| formula | symmetry | case | method | remark | result |
|---|---|---|---|---|---|
| reaction Cu(P(CH3)3)(Cp)* + H* → Cu(P(CH3)3)* + CpH* on Al-terminated θ-CuAl2(001) precovered with 16.4 H per nm² | - | 1.83 nm² cell | optB88-vdW//rev-vdW-DF2 | the same calculation in rev-vdW-DF2 missed its lab check on clean surfaces' barriers; the surface itself rearranges; the layer rearranges into a higher form than its reference, and a lower one may exist; the barrier may be too high, as the path starts above the reactants' lowest state; may include a further rebuilding of the surface; DFT didn't follow the whole path | activation energy E_a (reference: reactants adsorbed separately) 0.82 eV |
| cubic In2O3 | - | Al_{In}–Mo_{In}, charge +1, spin 1, on the In site with 6 O at a mean 2.18 Å and the In site with 6 O at a mean 2.19 Å, about C1 symmetry, nucleus: Mo with 6 O at 2.01 to 2.17 Å, part of the defect and with the most spin | DD-PBE0 on HSE06 geometries | - | Voronoi spin population of the atom 1.629 electrons |
| [Ti(C2O4)2(OH)(H2O)]- in aqueous media | - | distorted octahedral, singlet, ligand bound by 4 carboxyl O; ligand, in any protonation state: oxalate | B3LYP-D4/C-PCM with no outer waters | - | r(O–H) for the most positive H 0.972 angstrom; zero-point energy correction 238.5 kJ/mol; number of atoms coordinated to Ti 6 |
| bilayer of WSiGeN4 (N-Si-N-W-N-Ge-N from the bottom) midway between AbBcBbA BcCaCcB and AbBcBbA CaAbAaC stacking | - | sites lettered from the bottom, anions in capitals | LDA | not checked against measurements | relative stacking energy (reference: AbBcBbA BcCaCcB) 8.74 meV per unit cell; vdW gap d_vdW (atomic plane to atomic plane) 3.036 angstrom; potential step (top vacuum minus bottom vacuum) -992.0 mV |
| Si dangling bond with two Si and one O back bonds near the Si(001)/HfO2 interface | - | 0.6 Å into the Si from interface 2, the lower (001) face of Si against HfO2, total charge 0, reaction: among the atoms of Si• + HF, a step that breaks Hf-F and O-Hf and forms Si-F | HISS | one path at one site in one model; a more direct path may be much lower; not checked against measurements | E_TS − E(DB⁰) − E(HF, gas) 0.04 eV |
| reaction Co(iPr-amd)2* → Co(iPr-amd)* + iPr-amd* on Si-terminated CoSi2(111) precovered with 4.0 CH3 per nm² | - | 1.49 nm² cell, iPr-amd: N,N'-diisopropylacetamidinate | optB88-vdW//rev-vdW-DF2 | the same calculation in rev-vdW-DF2 missed its lab check on clean surfaces' barriers; the surface itself rearranges; the program warned about an electronic state; a lower path may have been missed; DFT didn't follow the whole path | barrier height from the adsorbed reactant to the transition state 1.86 eV; E_a,app (from the gas-phase reactant) 0.15 eV |
| amorphous indium zinc oxide with an atomic In:Zn ratio of 5:1 | - | In atom (bonded to 5 O at 2.08 to 2.18 Å), defect-free, quenched sample 6 | r2SCAN | such values missed their lab check, which had only other elements; a learned potential made the glass | nuclear quadrupole interaction constant C_Q(¹¹⁵In) 211 MHz; electric field gradient asymmetry parameter 0.88 |
| Mn-doped Si3Ge (P-4m2, 6.25% of Ge sites substituted, 7.5×10²⁰ cm⁻³) | - | ordered alloy, periodic array of neutral dopants, at the undoped r2SCAN lattice, no spin-orbit coupling | HSE06 on r2SCAN geometries | not checked against measurements; its carriers are neither clearly free nor bound; the valence band edge is ill-defined | computed lowest majority-spin in-gap impurity band centre, E − E_VBM 0.47 eV; computed lower edge of the lowest majority-spin in-gap impurity band relative to the VBM 0.36 eV; computed E_IB,top − E_VBM for the lowest majority-spin in-gap impurity band 0.88 eV; electron filling of the lowest-lying majority-spin impurity band within the bandgap 2.0 %; manganese share of the lowest majority-spin impurity-derived band in the band gap 22 %; projection onto Mn's neighbours of the lowest-lying spin-majority in-gap impurity band 28 % |
| fcc Rh Σ3(111)[1-10] symmetric tilt GB (coherent twin) with Ni solute | - | substituting for Rh, 1.33 solute atoms per nm² | PBEsol + Landauer transport | the same calculation in r2SCAN missed its lab check on pure metals' clean boundaries; what a magnetic solute adds depends strongly on the functional; the functionals differ on the solute's moment; may not be converged; its magnetic state is unsure | spin-up resistance-area product 0.217 fΩ m²; spin-down areal resistance 0.217 fΩ m² |
| ZrSiO4 | I4_1/amd, tetragonal | F_{O}–P_{Si}, charge -1, spin 1/2, about C1 symmetry, nucleus: F with 2 Zr at 2.10 to 2.18 Å, 3 O at 2.32 to 2.40 Å and 1 P at 2.40 Å, part of the defect, 2.18 Å from the atom with the most spin | r2SCAN on HSE06 geometries | this charge is never the stable one | Voronoi spin population of the atom 0.055 electrons |
| α-cristobalite-phase SiO2(101) with 4.9 surface Si-H species per nm² | - | O atom (in HO2; bonded to O, and to Si of the surface) of reacted O2 (turned into HO2 (with H from the slab, on Si)), coverage 0.61 per nm² | r2SCAN ΔSCF on r2SCAN+rVV10 geometries | not checked against measurements; other products may be lower; less sure, as electrons probably drifted into a level that the hole pulls down | O 1s core-level shift with respect to O bound to 2 H atoms in gaseous H2O -0.92 eV; final-state contribution to the O 1s core-level shift relative to O bonded to 2 H in gas-phase H2O -2.46 eV |
| gaseous Ti(O)H | - | name: hydridooxotitanium | B2GP-PLYP-D3(BJ)//ωB97X-D3(BJ) | this method's mean absolute error is over its lab check's limit | adiabatic electron affinity (EA_a) 1.07 eV |